formula; symmetry; system; functional; remark; result
zirconium nitride (ZrN); #225; free-standing [100] NW (diameter 0.63 nm), 12 atoms per repeat, as Zr6N6, 300 K, current along the wire; r²SCAN; not checked against measurements; "conductance in the ballistic limit 4.00 G₀; area-normalized ballistic conductance 0.983 ×10¹⁵ S/m²; ballistic conductance per area normalized to the bulk value 0.937; conductivity ratio σ/σ_bulk assuming equal, constant relaxation times 0.735"
Cu; Fm-3m; free-standing 0.63 nm diameter [110] nanowire, 7 atoms per repeat, 300 K, current along the wire; RPBE on rescaled r²SCAN geometries; not checked against measurements; "conductance in the ballistic limit 5.95 G₀; area-normalized ballistic conductance 1.38 ×10¹⁵ S/m²; ballistic conductance per area normalized to the bulk value 1.23; conductivity ratio σ/σ_bulk assuming equal, constant relaxation times 1.15"
tungsten carbide (WC); #187; free-standing [10-10] NW (diameter 0.46 nm), 8 atoms per repeat, as W4C4, 300 K, current along the wire; PBEsol + non-self-consistent spin-orbit coupling on rescaled r²SCAN geometries; "not checked against measurements; partly reconstructed from the ideal cut; gapped, so only thermal carriers conduct and the value is very unsure"; "conductance in the ballistic limit 0.0012 G₀; area-normalized ballistic conductance 0.0006 ×10¹⁵ S/m²; ballistic conductance per area normalized to the bulk value 0.0019; conductivity ratio σ/σ_bulk assuming equal, constant relaxation times 0.0005"
tungsten disilicide (WSi2); #139; free-standing [001] NW (diameter 0.63 nm), 18 atoms per repeat, as W6Si12, 300 K, current along the wire; RPBE on rescaled r²SCAN geometries; not checked against measurements; "ballistic electrical conductance for a chemical potential shift of -0.2 eV 2.67 G₀; ballistic electrical conductance for a chemical potential shift of -0.1 eV 2.45 G₀; ballistic electrical conductance for a chemical potential shift of +0.1 eV 1.82 G₀; ballistic electrical conductance for a chemical potential shift of +0.2 eV 1.98 G₀"